Relaxed structures from a DFT study of interstitial O near the interface of HfO2/SiO2 on Si(001)

They can include metastable forms and reference structures, such as a clean host or a free molecule. Learned potentials proposed many of the starting structures, and made any amorphous part.

A periodic cell (H4Hf33O131Si122), relaxed in r2SCAN:
290
Lattice="10.8885 0 0 0 10.8885 0 1.0762 -0.3654 37.9438" pbc="T T T"
O 2.862 2.726 0.129
O 8.325 8.109 0.182
Si 9.471 9.262 0.246
Si 4.042 3.851 0.276
Si 1.601 1.728 0.406
Si 2.012 7.04 0.359
Si 4.11 9.38 0.399
Si 7.522 1.793 0.544
Si 7.212 6.964 0.485
Si 9.193 3.577 0.585
Si 0.253 8.144 1.527
Si 2.837 0.047 1.599
Si 5.687 2.776 1.635
Si 8.496 0.018 1.696
Si 3.039 5.461 1.708
Si 5.642 8.193 1.726
Si 0.111 2.765 1.838
Si 8.322 5.381 1.785
Si 4.282 1.377 2.961
Si 9.796 6.794 2.986
Si 1.539 9.529 2.985
Si 7.043 9.574 3.029
Si 6.937 4.101 3.145
Si 1.569 4.159 3.057
Si 4.352 6.805 3.116
Si 9.792 1.296 3.179
Si 5.641 0.029 4.371
Si 2.939 2.74 4.362
Si 8.359 2.707 4.43
Si 0.226 5.492 4.43
Si 2.923 8.191 4.375
Si 8.414 8.169 4.355
Si 5.656 5.469 4.52
Si 0.267 10.839 4.48
Si 1.616 1.377 5.777
Si 6.99 1.366 5.773
Si 4.26 4.085 5.79
Si 9.743 4.095 5.766
Si 1.578 6.849 5.774
Si 7.068 6.841 5.793
Si 4.295 9.547 5.753
Si 9.743 9.503 5.784
Si 8.372 0.002 7.106
Si 0.225 2.734 7.124
Si 5.645 2.737 7.128
Si 2.921 5.477 7.127
Si 5.673 8.197 7.129
Si 2.962 0.025 7.15
Si 8.403 5.456 7.154
Si 0.215 8.166 7.154
Si 4.323 1.389 8.518
Si 9.726 1.369 8.47
Si 1.572 4.123 8.487
Si 7.007 4.091 8.489
Si 4.304 6.817 8.487
Si 9.753 6.816 8.531
Si 1.579 9.537 8.491
Si 7.037 9.553 8.5
Si 11.067 -0.013 9.825
Si 8.356 2.718 9.845
Si 2.965 2.794 9.835
Si 5.704 0.036 9.864
Si 5.659 5.457 9.859
Si 11.108 5.454 9.881
Si 2.961 8.192 9.851
Si 8.378 8.185 9.878
Si 1.57 1.39 11.072
Si 9.689 4.098 11.191
Si 1.595 6.836 11.215
Si 6.998 6.826 11.227
Si 4.362 9.551 11.195
Si 7.037 1.371 11.284
Si 4.327 4.119 11.273
Si 9.717 9.547 11.268
Si 2.977 0.1 12.406
Si 11.063 2.667 12.427
Si 2.975 5.533 12.604
Si 8.351 5.473 12.583
Si 5.688 8.2 12.632
Si 11.123 8.187 12.585
Si 8.34 -0.025 12.697
Si 5.691 2.744 12.659
Si 1.531 4.057 13.696
Si 1.679 9.624 13.757
Si 4.29 1.331 13.935
Si 9.793 1.341 13.932
Si 9.746 6.83 13.942
Si 7.026 4.131 14.04
Si 4.26 6.942 14.051
Si 7.013 9.499 14.159
Si 2.63 2.546 15.056
Si 10.949 5.191 15.077
Si 0.57 0.21 15.17
Si 8.738 2.974 15.21
Si 3.29 8.801 15.239
Si 5.108 10.423 15.247
Si 5.863 5.789 15.304
Si 8.255 7.867 15.471
O 1.581 1.418 15.612
O 9.858 4.092 15.69
O 7.075 6.783 15.768
H 0.864 5.813 16.153
O 3.048 3.4 16.376
O 8.198 2.191 16.543
H 5.387 -0.031 16.647
O 11.206 10.281 16.574
O 5.111 5.443 16.707
O 2.508 8.704 16.713
O 8.918 8.128 16.962
Si 1.292 9.408 17.555
Si 2.6 3.426 17.932
O 6.473 3.574 17.86
Si 7.858 2.75 18.027
O 10.048 5.948 17.977
O 1.073 4.006 18.083
Si 5.319 4.681 18.106
Si 9.804 7.536 18.2
O 11.238 8.282 18.235
O 2.729 1.926 18.498
O 9.219 3.518 18.509
O 3.829 4.255 18.621
Si 10.506 4.531 18.644
O 1.945 10.319 18.722
O 7.433 1.581 19.038
O 5.968 5.604 19.268
Si 2.107 0.843 19.507
O 9.037 7.763 19.643
O 0.639 1.445 19.885
O 6.761 10.075 19.927
Si 7.646 0.525 20.231
O 10.711 4.793 20.216
O 9.264 0.296 20.276
Si 6.344 5.223 20.8
O 2.968 0.677 20.855
Si 10.442 1.109 21.007
O 7.781 4.56 21.11
Si 9.189 8.015 21.241
Hf 6.008 8.82 21.243
O 5.185 4.248 21.404
O 3.186 5.926 21.489
O 6.342 6.699 21.491
O 7.322 1.068 21.71
O 10.277 9.049 21.657
Hf 9.694 4.501 21.815
O 4.132 8.347 21.803
O 9.996 2.451 21.883
O 1.525 7.856 22.047
O 2.725 3.305 22.087
Si 3.757 4.532 22.084
O 9.329 6.606 22.089
O 7.833 8.559 22.053
O 11.114 0.364 22.288
Si 2.982 7.32 22.277
O 5.549 10.206 22.595
Hf 3.111 1.146 22.776
O 5.102 1.839 23.014
O 11.252 4.832 23.15
Hf 0.688 9.323 23.104
Hf 7.541 6.664 23.311
O 2.601 10.073 23.293
Hf 6.752 0.737 23.577
O 3.693 4.913 23.717
O 1.572 1.91 23.751
O 6.403 5.046 23.783
Hf 10.45 1.62 23.931
O 8.808 4.882 23.928
O 4.325 2.573 23.988
O 3.273 7.381 23.97
O 5.845 7.639 24.037
O 8.431 1.997 24.075
Hf 4.433 9.273 24.102
Hf 1.876 3.895 24.161
O 11.416 7.868 24.597
O 10.613 -0.215 24.707
Hf 10.386 6.054 24.703
O 8.695 7.459 24.775
Hf 4.99 5.99 24.949
O 6.322 10.109 24.931
Hf 7.428 3.638 24.957
O 3.836 0.356 25.108
O 10.982 3.13 25.269
O 6.406 1.769 25.389
O 1.344 5.542 25.444
O 2.69 3.1 25.925
O 5.553 4.14 25.918
Hf 2.106 7.376 25.927
O 3.715 8.759 26.015
Hf 4.537 2.314 26.105
O 6.681 6.29 26.32
O 3.696 6.065 26.482
O 9.771 6.015 26.598
O 8.602 9.747 26.566
O 1.491 0.808 26.843
Hf 8.285 7.56 26.774
O 1.235 9.139 26.833
Hf 6.752 10.549 26.821
Hf 10.499 10.465 26.759
O 7.953 3.721 26.859
Hf 3.028 10.451 26.872
O 9.949 1.488 27.037
Hf 0.929 2.74 27.129
O 4.785 0.651 27.439
O 6.477 8.748 27.613
Hf 6.462 4.856 27.823
O 1.85 6.936 28.033
O 4.999 3.249 28.124
O 9.917 7.919 28.08
O 7.327 1.08 28.156
O 10.382 3.934 28.197
O 2.273 3.796 28.325
Hf 8.866 2.517 28.358
Hf 3.227 5.564 28.455
O 7.979 6.107 28.527
Hf 9.918 5.862 28.763
O 5.158 6.26 28.831
O 2.761 9.681 28.845
O 10.603 10.353 28.854
Hf 11.666 8.532 28.97
Hf 5.668 1.701 29.267
O 0.931 1.88 29.357
O 7.26 3.437 29.4
Hf 5.739 8.205 29.419
O 5.44 10.411 29.751
O 3.738 1.456 29.894
O 11.071 6.933 30.125
Hf 2.38 2.948 30.2
O 9.269 1.89 30.255
O 2.942 5.096 30.37
O 7.346 8.102 30.404
Hf 3.577 10.314 30.507
Hf 10.889 0.505 30.572
O 9.521 4.667 30.738
O 4.354 8.393 30.869
O 0.905 9.368 30.877
O 5.832 2.502 31.245
Hf 7.913 3.251 31.382
O 1.948 0.847 31.603
O 1.053 3.694 31.623
Si 10.571 4.497 31.947
Si 7.701 8.38 31.957
O 3.486 3.36 32.084
O 7.065 4.934 32.074
Hf 11.161 7.859 32.133
O 9.167 7.831 32.214
O 9.878 0.103 32.268
O 2.38 7.202 32.269
O 7.468 9.941 32.277
Hf 2.503 5.174 32.449
Si 4.823 2.59 32.527
O 7.795 1.7 32.601
O 11.227 5.803 32.621
O 3.219 9.825 32.68
O 6.489 7.591 32.8
Si 8.4 0.242 32.902
O 4.263 1.108 32.911
O 4.717 5.933 32.946
Si 2.751 0.464 32.988
Hf 4.046 7.935 32.969
O 9.763 3.576 33.051
Si 6.366 5.927 33.107
O 5.437 3.316 33.851
O 11.191 8.71 33.926
O 1.928 0.756 34.312
O 2.431 5.186 34.412
O 8.238 0.057 34.524
O 7.18 5.811 34.515
Si 9.98 3.423 34.713
O 3.403 7.605 34.818
O 11.504 2.863 35.056
O 8.781 2.497 35.235
O 9.25 7.452 35.235
O 3.48 2.531 35.326
O 9.637 4.897 35.269
Si 1.953 1.939 35.435
Si 5.106 2.792 35.377
Si 2.429 6.436 35.437
Si 10.747 8.126 35.355
Si 7.803 1.232 35.546
O 6.191 1.564 35.521
Si 8.484 6.042 35.471
O 11.811 6.964 35.724
O 5.436 3.804 36.614
O 10.804 9.213 36.592
O 1.861 1.256 36.902
O 2.862 5.874 36.901
O 8.162 0.772 37.043
O 7.87 5.976 36.973
H 5.834 9.588 37.131
H 10.756 3.639 37.201
O 4.105 7.878 37.863

A periodic cell (H4Hf33O131Si122), relaxed in r2SCAN:
290
Lattice="10.8885 0 0 0 10.8885 0 1.0762 -0.3654 37.9438" pbc="T T T"
O 2.857 2.72 0.137
O 8.32 8.102 0.19
Si 4.036 3.845 0.284
Si 9.466 9.256 0.255
Si 1.595 1.723 0.413
Si 2.006 7.034 0.366
Si 4.104 9.374 0.405
Si 7.517 1.786 0.547
Si 7.206 6.957 0.491
Si 9.187 3.57 0.59
Si 0.247 8.136 1.534
Si 2.83 0.04 1.604
Si 5.681 2.768 1.64
Si 8.488 0.012 1.702
Si 3.032 5.455 1.715
Si 5.636 8.185 1.732
Si 0.104 2.757 1.846
Si 8.316 5.373 1.791
Si 4.276 1.368 2.966
Si 9.79 6.785 2.991
Si 1.533 9.521 2.991
Si 7.037 9.566 3.036
Si 6.931 4.091 3.15
Si 1.563 4.151 3.065
Si 4.346 6.797 3.122
Si 9.785 1.288 3.186
Si 5.633 0.019 4.377
Si 2.933 2.731 4.368
Si 8.352 2.698 4.436
Si 0.219 5.483 4.437
Si 2.916 8.183 4.382
Si 8.407 8.16 4.36
Si 5.65 5.459 4.525
Si 0.26 10.83 4.485
Si 1.61 1.366 5.782
Si 6.983 1.356 5.779
Si 4.254 4.076 5.795
Si 9.736 4.085 5.772
Si 1.572 6.84 5.78
Si 7.061 6.83 5.798
Si 4.289 9.537 5.759
Si 9.737 9.493 5.789
Si 8.365 -0.009 7.111
Si 0.218 2.723 7.129
Si 5.638 2.726 7.135
Si 2.915 5.467 7.132
Si 5.666 8.185 7.134
Si 2.955 0.014 7.156
Si 8.396 5.446 7.16
Si 0.208 8.156 7.16
Si 4.315 1.378 8.523
Si 9.72 1.356 8.475
Si 1.566 4.112 8.491
Si 7 4.08 8.496
Si 4.298 6.806 8.491
Si 9.746 6.805 8.537
Si 1.572 9.526 8.498
Si 7.031 9.541 8.504
Si 11.059 -0.023 9.832
Si 2.956 2.782 9.842
Si 5.698 0.025 9.866
Si 8.35 2.705 9.851
Si 5.651 5.444 9.864
Si 11.101 5.441 9.884
Si 2.954 8.179 9.856
Si 8.37 8.173 9.884
Si 1.56 1.38 11.083
Si 9.686 4.083 11.196
Si 1.587 6.82 11.219
Si 6.991 6.811 11.232
Si 4.355 9.54 11.195
Si 7.03 1.358 11.289
Si 4.32 4.105 11.279
Si 9.71 9.536 11.274
Si 2.971 0.087 12.408
Si 11.055 2.657 12.443
Si 2.964 5.516 12.61
Si 8.346 5.454 12.585
Si 5.681 8.189 12.63
Si 11.116 8.173 12.587
Si 8.333 -0.036 12.704
Si 5.683 2.728 12.664
Si 1.526 4.042 13.718
Si 1.672 9.612 13.756
Si 4.282 1.315 13.94
Si 9.779 1.331 13.948
Si 9.739 6.812 13.941
Si 7.024 4.111 14.043
Si 4.252 6.931 14.045
Si 7.004 9.485 14.16
Si 2.627 2.525 15.075
Si 10.938 5.178 15.09
Si 0.561 0.195 15.169
Si 8.726 2.959 15.24
Si 3.281 8.785 15.238
Si 5.856 5.774 15.288
Si 5.1 10.406 15.251
Si 8.245 7.849 15.464
O 1.575 1.396 15.627
O 9.848 4.081 15.709
O 7.065 6.766 15.764
H 0.848 5.809 16.164
O 3.06 3.362 16.401
O 8.19 2.191 16.586
O 11.185 10.255 16.563
H 5.377 -0.049 16.651
O 5.095 5.41 16.678
O 2.494 8.684 16.708
O 8.915 8.109 16.95
Si 1.275 9.388 17.545
O 6.501 3.616 17.905
Si 2.619 3.424 17.956
O 10.039 5.932 17.992
Si 7.864 2.759 18.072
O 1.089 4.002 18.093
Si 5.33 4.713 18.105
Si 9.79 7.523 18.196
O 11.227 8.265 18.235
O 9.247 3.495 18.549
O 2.744 1.934 18.556
O 3.848 4.267 18.631
Si 10.525 4.526 18.664
O 1.928 10.318 18.698
O 7.399 1.609 19.097
O 5.981 5.705 19.209
Si 2.092 0.821 19.511
O 9.006 7.769 19.625
O 0.64 1.428 19.916
O 6.701 10.072 19.927
O 9.254 0.285 20.232
Si 7.635 0.497 20.235
O 10.758 4.804 20.229
Si 6.406 5.355 20.735
O 2.956 0.6 20.858
Si 10.409 1.099 21.009
O 7.832 4.666 21.046
Si 9.204 8.052 21.211
O 5.273 4.354 21.334
O 6.402 6.826 21.436
Hf 5.996 8.949 21.374
O 3.191 5.842 21.629
O 10.367 9.026 21.554
O 7.34 0.92 21.756
Hf 9.715 4.519 21.817
O 4.143 8.323 21.824
O 9.972 2.457 21.866
Si 3.906 4.483 22.147
O 9.345 6.654 22.087
O 1.554 7.809 22.109
O 7.883 8.671 22.063
O 2.989 3.163 22.156
O 11.032 0.337 22.303
Si 3.012 7.282 22.33
O 5.24 10.486 22.612
Hf 3.179 1.047 22.752
O 11.303 4.798 23.144
Hf 0.668 9.289 23.11
O 5.957 2.772 23.338
Hf 7.587 6.767 23.299
O 2.556 10.037 23.337
Hf 6.689 0.854 23.622
O 1.626 1.858 23.68
O 3.844 4.733 23.8
O 6.47 5.215 23.798
Hf 10.468 1.59 23.934
O 4.838 1.995 23.883
O 8.847 4.853 23.907
O 3.329 7.307 24.014
O 5.861 7.75 23.977
O 8.464 1.95 24.108
Hf 1.915 3.849 24.174
Hf 4.418 9.305 24.173
O 11.427 7.83 24.613
O 10.654 -0.238 24.723
Hf 10.403 6.012 24.727
O 8.715 7.453 24.806
Hf 7.405 3.625 24.871
O 6.256 10.14 24.904
Hf 5.022 6.044 24.956
O 3.767 0.387 25.167
O 11.053 3.089 25.258
O 1.372 5.5 25.452
O 6.563 1.651 25.683
O 5.566 4.107 25.841
O 2.746 3.034 25.902
Hf 2.105 7.349 25.955
O 3.691 8.763 26.038
Hf 4.603 2.272 26.138
O 6.639 6.331 26.34
O 3.714 6.054 26.495
O 8.608 9.746 26.54
O 9.795 6.014 26.614
O 7.952 3.736 26.826
Hf 8.275 7.577 26.804
Hf 10.5 10.463 26.772
Hf 6.795 10.625 26.797
O 1.477 0.795 26.885
O 1.227 9.124 26.859
Hf 3.009 10.447 26.929
O 9.948 1.49 27.03
Hf 0.952 2.731 27.147
O 4.777 0.625 27.486
O 6.485 8.787 27.618
Hf 6.476 4.837 27.789
O 1.849 6.925 28.044
O 5.038 3.208 28.083
O 9.901 7.921 28.1
O 10.397 3.929 28.198
O 7.357 1.027 28.267
Hf 8.851 2.526 28.334
O 2.316 3.782 28.316
Hf 3.243 5.568 28.47
O 7.978 6.102 28.514
Hf 9.918 5.854 28.772
O 5.164 6.256 28.839
O 2.75 9.668 28.88
O 10.596 10.353 28.865
Hf 11.657 8.53 28.988
Hf 5.674 1.673 29.296
O 0.943 1.882 29.354
O 7.26 3.449 29.394
Hf 5.743 8.213 29.408
O 5.437 10.418 29.801
O 3.735 1.456 29.909
O 11.071 6.926 30.132
O 9.287 1.92 30.246
Hf 2.384 2.949 30.209
O 2.937 5.088 30.378
O 7.346 8.097 30.401
Hf 3.577 10.311 30.537
Hf 10.88 0.519 30.573
O 9.52 4.679 30.741
O 4.355 8.387 30.874
O 0.887 9.366 30.891
O 5.825 2.514 31.25
Hf 7.916 3.257 31.372
O 1.941 0.845 31.614
O 1.048 3.694 31.626
Si 10.568 4.498 31.952
Si 7.697 8.377 31.955
O 3.478 3.358 32.098
O 7.068 4.934 32.079
Hf 11.155 7.859 32.145
O 9.162 7.828 32.218
O 9.871 0.111 32.266
O 2.377 7.199 32.275
O 7.465 9.939 32.274
Si 4.818 2.591 32.535
Hf 2.496 5.173 32.459
O 7.788 1.7 32.587
O 11.224 5.802 32.631
O 3.215 9.823 32.694
O 6.486 7.589 32.8
Si 8.391 0.245 32.897
O 4.259 1.106 32.914
Si 2.745 0.464 32.999
O 4.716 5.928 32.95
Hf 4.048 7.93 32.969
O 9.758 3.576 33.052
Si 6.365 5.926 33.109
O 5.433 3.314 33.86
O 11.185 8.713 33.935
O 1.923 0.753 34.324
O 2.428 5.183 34.42
O 8.227 0.061 34.519
O 7.176 5.812 34.52
Si 9.974 3.422 34.714
O 3.404 7.6 34.822
O 11.497 2.862 35.06
O 8.773 2.497 35.235
O 9.247 7.45 35.244
O 3.474 2.53 35.334
O 9.633 4.896 35.273
Si 1.946 1.939 35.443
Si 5.1 2.791 35.385
Si 2.428 6.434 35.443
Si 10.743 8.124 35.363
Si 7.797 1.231 35.547
O 6.184 1.562 35.53
Si 8.48 6.04 35.476
O 11.81 6.964 35.728
O 5.429 3.801 36.624
O 10.799 9.21 36.602
O 1.853 1.256 36.91
O 2.857 5.87 36.907
O 8.161 0.768 37.043
O 7.866 5.971 36.978
H 5.829 9.581 37.138
H 10.751 3.631 37.207
O 4.099 7.872 37.871

A periodic cell (H4Hf33O131Si122, charge -1, net moment 1 μB), relaxed in r2SCAN:
290
Lattice="10.8885 0 0 0 10.8885 0 1.0762 -0.3654 37.9438" pbc="T T T"
O 2.865 2.743 0.191
Si 4.051 3.861 0.24
O 8.325 8.127 0.235
Si 9.48 9.268 0.22
Si 2.027 7.049 0.312
Si 1.603 1.735 0.393
Si 7.208 6.97 0.448
Si 4.126 9.408 0.396
Si 7.526 1.794 0.518
Si 9.2 3.581 0.572
Si 0.26 8.139 1.515
Si 2.841 0.06 1.606
Si 5.692 2.781 1.629
Si 8.499 0.023 1.692
Si 3.04 5.468 1.693
Si 5.646 8.196 1.722
Si 0.106 2.764 1.842
Si 8.316 5.382 1.771
Si 4.285 1.386 2.956
Si 1.572 4.162 3.04
Si 9.794 6.793 2.965
Si 1.537 9.528 2.972
Si 7.047 9.575 3.019
Si 6.935 4.104 3.135
Si 4.346 6.809 3.101
Si 9.787 1.297 3.177
Si 5.638 0.027 4.369
Si 2.935 2.741 4.364
Si 8.351 2.707 4.431
Si 0.217 5.487 4.422
Si 2.916 8.19 4.374
Si 8.411 8.164 4.353
Si 5.646 5.465 4.514
Si 0.26 10.831 4.477
Si 4.289 9.543 5.746
Si 1.607 1.37 5.77
Si 6.983 1.362 5.77
Si 4.254 4.083 5.789
Si 9.736 4.091 5.76
Si 1.569 6.843 5.766
Si 7.058 6.833 5.784
Si 9.738 9.495 5.781
Si 8.361 -0.008 7.109
Si 0.211 2.722 7.125
Si 5.634 2.726 7.134
Si 2.908 5.469 7.131
Si 5.66 8.186 7.129
Si 2.949 0.014 7.151
Si 8.389 5.445 7.155
Si 0.205 8.154 7.158
Si 4.308 1.375 8.517
Si 9.713 1.355 8.473
Si 1.556 4.109 8.484
Si 6.995 4.078 8.492
Si 4.291 6.808 8.488
Si 9.739 6.802 8.528
Si 1.567 9.526 8.493
Si 7.022 9.542 8.496
Si 11.051 -0.027 9.837
Si 2.943 2.776 9.839
Si 5.684 0.018 9.871
Si 8.336 2.696 9.858
Si 5.64 5.439 9.866
Si 11.087 5.432 9.885
Si 2.944 8.178 9.863
Si 8.36 8.17 9.875
Si 1.553 1.375 11.084
Si 9.672 4.073 11.199
Si 1.573 6.812 11.213
Si 6.982 6.812 11.221
Si 4.344 9.534 11.208
Si 7.011 1.348 11.294
Si 4.303 4.093 11.274
Si 9.693 9.527 11.268
Si 2.957 0.088 12.432
Si 11.044 2.643 12.456
Si 2.947 5.503 12.61
Si 8.325 5.451 12.586
Si 5.673 8.172 12.642
Si 11.093 8.156 12.586
Si 8.312 -0.057 12.709
Si 5.655 2.717 12.674
Si 1.507 4.042 13.722
Si 1.653 9.588 13.746
Si 9.765 1.302 13.941
Si 9.721 6.796 13.942
Si 4.259 1.316 13.977
Si 6.986 4.119 14.028
Si 4.239 6.907 14.041
Si 6.987 9.463 14.175
Si 2.58 2.53 15.117
Si 10.921 5.17 15.117
Si 0.535 0.144 15.195
Si 8.689 2.952 15.198
Si 3.259 8.749 15.233
Si 5.08 10.388 15.27
Si 5.806 5.745 15.35
Si 8.23 7.812 15.489
O 1.536 1.367 15.581
O 9.816 4.061 15.645
O 7.028 6.745 15.753
H 0.813 5.781 16.211
O 2.907 3.372 16.446
O 8.087 2.184 16.483
O 11.206 10.2 16.575
H 5.367 -0.083 16.669
O 5.026 5.407 16.723
O 2.459 8.579 16.663
O 8.931 8.045 16.935
Si 1.286 9.305 17.57
O 6.418 3.589 17.841
Si 7.773 2.71 18.007
Si 2.492 3.368 18.034
O 10.002 5.863 18.034
O 0.986 3.967 18.209
Si 5.242 4.656 18.158
Si 9.769 7.453 18.234
O 11.218 8.188 18.216
O 2.597 1.85 18.537
O 9.153 3.43 18.458
O 3.764 4.182 18.648
O 2.036 10.201 18.668
Si 10.397 4.459 18.803
O 7.307 1.457 18.864
O 5.849 5.61 19.293
Si 2.065 0.699 19.546
O 8.946 7.743 19.594
O 11.422 1.086 19.879
O 6.566 10.044 19.899
O 9.058 0.19 20.236
Si 7.458 0.497 20.16
O 10.5 4.665 20.361
Si 6.301 5.234 20.829
O 2.949 0.598 20.866
Si 10.276 0.931 20.992
O 7.71 4.503 20.992
Si 9.183 7.961 21.207
Hf 5.963 8.827 21.328
O 5.206 4.179 21.424
O 7.084 1.228 21.528
O 6.338 6.708 21.503
O 10.418 8.862 21.488
O 9.959 2.337 21.744
O 3.241 5.806 21.661
O 4.094 8.282 21.778
Hf 9.433 4.303 22.017
O 9.212 6.55 22.036
O 7.867 8.612 22.01
O 2.771 3.209 22.161
Si 3.836 4.409 22.222
O 1.517 7.677 22.203
O 10.738 0.183 22.352
Si 3.005 7.238 22.362
O 5.506 10.275 22.616
Hf 3.039 1.095 22.815
Hf 0.669 9.268 23.119
O 11.117 4.804 23.156
O 2.563 9.985 23.196
Hf 7.567 6.812 23.375
Hf 6.701 0.941 23.46
O 4.817 1.949 23.528
O 1.374 1.826 23.554
O 8.347 2.707 23.59
O 6.376 5.161 23.742
Hf 10.142 1.463 23.939
O 3.776 4.634 23.865
O 8.759 5.146 24.015
O 3.361 7.274 24.03
O 5.853 7.763 24.048
Hf 1.703 3.812 24.089
Hf 4.401 9.312 24.151
O 8.39 0.333 24.461
Hf 10.435 6.139 24.709
O 11.479 7.909 24.687
O 8.761 7.605 24.791
O 10.964 10.639 24.764
O 3.533 0.413 25.028
Hf 7.421 3.853 24.987
Hf 4.986 6.024 24.951
O 5.957 10.335 25.037
O 10.913 3.02 25.22
O 6.603 1.916 25.39
O 1.363 5.517 25.406
Hf 4.514 2.309 25.581
O 2.635 3.04 25.79
O 5.491 4.134 25.938
Hf 2.153 7.36 26.02
O 3.712 8.829 26.041
Hf 7.328 -0.054 26.323
O 6.744 6.303 26.263
O 3.74 6.093 26.503
O 8.912 9.627 26.539
O 9.82 6.036 26.596
Hf 10.701 10.469 26.733
Hf 8.366 7.636 26.801
O 7.956 3.821 26.917
O 1.346 9.133 26.929
Hf 3.114 10.587 26.91
O 1.522 0.857 27.003
O 9.872 1.436 26.973
Hf 0.928 2.775 27.074
O 4.539 1.193 27.317
O 6.715 8.983 27.458
Hf 6.512 5.002 27.882
O 7.227 1.166 27.993
O 1.916 6.892 28.068
O 10.015 7.874 28.134
O 10.376 3.91 28.169
Hf 8.839 2.514 28.295
O 2.24 3.834 28.276
O 4.896 3.829 28.529
Hf 3.422 5.517 28.477
O 8.046 6.166 28.58
Hf 9.986 5.857 28.751
O 5.229 6.561 28.77
O 2.823 9.73 28.882
O 10.672 10.335 28.871
Hf 0.863 8.511 28.985
Hf 5.578 1.898 29.061
Hf 5.849 8.514 29.203
O 0.894 1.928 29.408
O 7.269 3.44 29.37
O 5.412 10.592 29.566
O 3.733 1.553 29.901
Hf 2.369 3.012 30.144
O 9.215 1.848 30.221
O 11.124 6.902 30.169
O 7.406 8.314 30.291
O 2.905 5.163 30.367
Hf 10.893 0.505 30.543
Hf 3.634 10.41 30.501
O 9.551 4.631 30.765
O 4.526 8.574 30.879
O 0.932 9.364 30.899
O 5.871 2.469 31.213
Hf 7.918 3.204 31.32
O 1.957 0.844 31.609
O 1.095 3.719 31.658
Si 7.72 8.447 31.86
O 3.532 3.41 32.042
Si 10.601 4.503 31.972
O 7.108 4.906 32.059
Hf 11.17 7.858 32.086
O 2.427 7.228 32.224
O 9.176 7.886 32.164
O 9.896 0.117 32.277
O 7.459 9.979 32.308
Hf 2.534 5.2 32.41
Si 4.846 2.6 32.463
O 7.829 1.739 32.673
O 11.238 5.817 32.662
O 6.54 7.592 32.687
O 3.237 9.841 32.722
Hf 4.111 7.972 32.846
Si 8.424 0.264 32.899
O 4.256 1.145 32.915
O 4.763 5.952 32.914
Si 2.754 0.47 32.981
Si 6.41 5.949 33.029
O 9.828 3.574 33.101
O 5.448 3.315 33.824
O 11.225 8.722 33.916
O 1.938 0.78 34.32
O 2.473 5.207 34.404
O 8.287 0.062 34.541
O 7.219 5.861 34.47
Si 10.015 3.439 34.729
O 3.486 7.64 34.784
O 11.535 2.894 35.13
O 8.837 2.507 35.313
Si 5.13 2.796 35.329
O 9.653 4.903 35.32
O 9.305 7.459 35.27
Si 10.806 8.132 35.326
Si 1.976 1.955 35.427
O 3.509 2.532 35.377
Si 8.507 6.061 35.43
Si 2.51 6.485 35.373
Si 7.836 1.244 35.524
O 6.225 1.585 35.533
O 11.897 7.017 35.758
O 5.45 3.801 36.604
O 10.819 9.224 36.594
O 1.877 1.258 36.911
O 2.932 5.897 36.865
O 7.863 6.011 36.947
O 8.151 0.761 37.049
H 5.854 9.62 37.138
H 10.803 3.669 37.217
O 4.109 7.914 37.899
